Simulation summary

With r2SCAN-D4/SMD//B3LYP-D4 with no outer waters, we obtain for the aqueous conversion of [NbO(C4H4O6)(OH)2]⁻ (distorted octahedral, singlet, ligand bound by 1 alcohol OH and 2 carboxyl O, protonated at alcohol O and coordinated alcohol O) to [NbO(C4H3O6)(OH)(H2O)]⁻ (octahedral, singlet, ligand bound by 1 alcohol O and 2 carboxyl O, protonated at alcohol O) (balanced by liquid water; ligand, in any protonation state: L-tartrate) (remark: not checked against measurements) a ΔG° at 25 °C of 7.1 kJ mol⁻¹.